Computed values

Task: estimate the r²SCAN result for the N-for-O substitution in amorphous Ga-Zn oxide with 5 Ga to every 1 Zn (at the position of a host O atom formerly bound to Ga (1.85 Å), Ga (1.85 Å) and Ga (1.89 Å)) (remark: a learned potential made the glass; not checked against measurements, and a related check on crystals missed; a single hole may be bound too weakly; one site in one model).
Answer: effective correlation energy U -0.82 eV

Task: estimate the r²SCAN+rVV10 result for a vacuum-separated Hf₀.₅Zr₀.₅O₂ (111) slab containing 5 cation planes and constructed from the non-centrosymmetric orthorhombic structure (space group Pca2_1) (polar c axis, layer-by-layer Hf/Zr ordering, 1 adsorbed H₂O per face per 45 Å² surface unit cell) (remark: not checked against measurements; includes the effect of the field from its faces' net charge).
Answer: excess stress per face along the cell's 7.14 Å edge (positive if tensile) 1.17 N/m, excess stress per face perpendicular to the cell's 7.14 Å edge (positive if tensile) 1.23 N/m and magnitude of the shear excess stress per face along the cell's 7.14 Å edge 0.31 N/m

Task: estimate the HSE06 on r²SCAN geometries result for an O atom (bonded to 1 In, 1 Ga and 2 Zn; 3.14 Å from the defect) at interstitial H (charge -1; as H on metal; nearest metals Zn at 1.6 Å, Ga at 2.6 Å, Ga at 2.7 Å, Ga at 3.1 Å and Ga at 3.1 Å) in amorphous mixed oxide of indium, gallium and zinc in the atomic proportions 2:3:1 (remark: such values missed their lab check; a learned potential made the glass; usually not the lowest form at this charge).
Answer: quadrupole coupling C_Q of ¹⁷O 2.79 MHz

Task: estimate the transition-state theory on r²SCAN+rVV10 result for the reaction C2H5O* + H2 → EtOH + H* at a full inhibitor layer of ethanol (bound by EtOH + OH* → C2H5O* + H2O; 5.6 per nm²) on Cu₂O(100) with 5.6 bridging OH per 100 Å² (model for the native oxide on copper) (10 Pa gas pressure, 1.43 nm² cell) (remark: this method missed its lab check on layers' densities and losses).
Answer: Arrhenius activation energy of the reaction from the adsorbed state (250 °C) 1.09 eV, log10 of the prefactor of the reaction from the adsorbed state in s⁻¹ (250 °C) 9.4, log10 of the rate constant of the reaction from the adsorbed state in s⁻¹ (250 °C) -1.1, log10 of the reverse rate constant in s⁻¹ (250 °C) 9.9 and log10 of the reaction probability per collision (250 °C) -13.2

Task: estimate the transition-state theory on rev-vdW-DF2//r²SCAN+rVV10 result for (2,4-dimethylpentadienyl)(ethylcyclopentadienyl)ruthenium adsorbed on a full inhibitor layer of butylphosphonic acid (bound by BuPO3H2 + OH* → PC4H10O3* + H2O; 3.4 per nm²) on amorphous SiO₂ surface bearing 4.1 OH groups per nm² (slab cell with a surface area of 1.45 nm²) (remark: not checked against measurements; one patch of a glass that a learned potential made; the slab has a lower form; with estimated vibrations).
Answer: log10 of the rate constant of molecular desorption in s⁻¹ (150 °C) 11.7

Task: estimate the transition-state theory on ωB97M-V//r²SCAN+rVV10 result for the reaction Mo(MeCp)(CO)2(NO) → Mo(MeCp)(CO)(NO)* + CO (Mo(MeCp)(CO)2(NO) = dicarbonyl(methylcyclopentadienyl)(nitrosyl)molybdenum) at a full inhibitor layer of acetic acid (bound by AcOH + NH2* → C2H3O2* + NH3; 4.3 per nm²), less one molecule per cell, on amorphous Si3N4 with 4.3 NH2 and 4.3 NH per nm² (1.16 nm² cell, gas at 10 Pa) (remark: not checked against measurements; its edge-sharing tetrahedra may be unusually reactive; one patch of a glass that a learned potential made; the slab has a lower form; with estimated vibrations).
Answer: log10 of the rate constant of the reaction from the adsorbed state in s⁻¹ (250 °C) -4.3

Q: What does harmonic transition-state theory on optB88-vdW//rev-vdW-DF2 give for the reaction (CH3)3CNH2* → (CH3)3CNH* + H* on Mo/Si-terminated tetragonal MoSi2(110) (remark: the same calculation in rev-vdW-DF2 missed its lab check on barriers)?
A: The log10 of the forward rate constant in s⁻¹ (200 °C) is -0.4, the log10 of the forward rate constant in s⁻¹ (300 °C) is 1.9, the log10 of the forward rate constant in s⁻¹ (400 °C) is 3.5, the log10 of the backward rate constant in s⁻¹ (300 °C, per site at unit coverages) is 2.2 and the log10 of the reaction probability per collision from the gas (300 °C) is -3.5.

Q: What does HSE06 on r²SCAN geometries give for an O atom (bonded to 2 In, 1 Ga and 1 Zn at 1.96 to 2.41 Å) in amorphous mixed oxide of indium, gallium and zinc in the atomic proportions 2:1:3 (quenched, defect-free, sample ID 1) (remark: such values missed their lab check; a learned potential made the glass; the sign means little, as η is near 1)?
A: The quadrupole coupling C_Q of ¹⁷O is 1.75 MHz.

Q: What does r²SCAN+rVV10 give for one N2 molecule in Si₄O₅N₂ glass (at the minimum-energy site of one simulation cell, centre 2.74 Å from the closest atom of the guest-free glass, closest contact N···O = 2.71 Å) (remark: not checked against measurements; a learned potential made the glass)?
A: The solution energy (from the free gas, negative if bound) is -0.09 eV and the zero-point correction to the solution energy is 0.04 eV.

Task: estimate the HSE06 + Boltzmann transport with a constant relaxation time result for L12 Pd₃Ti (cell and coordinates from the r²SCAN meta-GGA) (remark: the same calculation in r2SCAN missed its lab check on Hall coefficients for a constant mean free path; the mean Hall coefficient's sign depends on the scattering that is assumed).
Answer: ordinary weak-field Hall coefficient at 295 K (negative if electron-like) 14.4 ×10⁻¹⁰ m³/C

Q: What does r²SCAN with HSE06 band edges give for a substitutional In impurity at the Zr site in baddeleyite (ZrO₂) (μ_i = μ_i(pure element) for every species) (remark: not checked against measurements)?
A: The formation energy with Fermi level in mid gap is 6.38 eV and the most stable charge with Fermi level in mid gap is -1 e.

Task: estimate the HSE06 result for Li on Ga's site in β-Ga2O3 (C2/m) (in its lowest form at each charge) (remark: not checked against measurements).
Answer: relaxation volume (charge -2, Fermi level at the valence band top) 3.6 Å³, relaxation volume (charge -2, Fermi level at the conduction band bottom) -11.2 Å³, slope of the formation energy with tensile biaxial strain in the (001) plane (charge -2, Fermi level at the valence band top) -52 meV/% and slope of the formation energy with tensile strain under uniaxial stress along [100] (charge -2, Fermi level at the valence band top) -7 meV/%

Task: estimate the ωB97M-V//ωB97X-D3(BJ) result for the gas-phase ligand exchange SnCl4 + AlH3 → SnHCl3 + AlH2Cl (remark: not checked against measurements).
Answer: reaction enthalpy at 298 K -95.5 kJ/mol, Gibbs energy of reaction at 100 °C and 1 bar -105.5 kJ/mol, Gibbs energy of reaction at 200 °C and 1 bar -108.4 kJ/mol, Gibbs energy of reaction at 300 °C and 1 bar -111.4 kJ/mol and Gibbs energy of reaction at 400 °C and 1 bar -114.5 kJ/mol

Task: estimate the harmonic transition-state theory on r²SCAN+rVV10//rev-vdW-DF2 result for the reaction Ir(MeCp)(chd)* → Ir(cyclo[C(CH2)CHCHCHCH])(chd)* + H* on Ir(211) (chd: 1,3-cyclohexadiene) (remark: the same calculation in rev-vdW-DF2 missed its lab check on barriers; a pose with a barely broken bond is lower).
Answer: log10 of the backward rate constant in s⁻¹ (300 °C, per site at unit coverages) -10.5

Q: What does optB88-vdW//r²SCAN+rVV10 give for the reaction Ru(tmm)(CO)3 → C7H5O3Ru* + H* (by C-H scission; Ru(tmm)(CO)3 = tricarbonyl(trimethylenemethane)ruthenium) at a full inhibitor layer of (dimethylamino)trimethylsilane (bound by SiMe3(NMe2) → SiC5H14N* + ½ H2; 2.0 per nm²) on bare W(110) (1.48 nm² cell) (remark: not checked against measurements)?
A: The transition-state energy (relative to the separated reactants) is 0.74 eV, the activation barrier (from the adsorbed state) is 1.26 eV, the shift of the transition-state energy by the inhibitor (inhibited less uninhibited surface, each at its best site) is 5.33 eV and the reaction energy (from the separated reactants to the adsorbed products) is -0.07 eV.

Task: estimate the PBEsol (partly with r²SCAN force constants) + T-matrix and Boltzmann transport result for a substitutional As impurity at the In site in InP (indium phosphide) (zero net charge) (remark: the same calculation in r2SCAN missed its lab check; from a small supercell, whose images affect the defect strongly).
Answer: lattice thermal conductivity at 300 K (1e17 defects/cm³) 50.4 W/(m K), lattice thermal conductivity at 300 K (1e18 defects/cm³) 45.4 W/(m K), lattice thermal conductivity at 300 K (1e19 defects/cm³) 30.9 W/(m K), lattice thermal conductivity at 300 K (1e20 defects/cm³) 15.0 W/(m K) and lattice thermal conductivity at 300 K (1e21 defects/cm³) 5.47 W/(m K)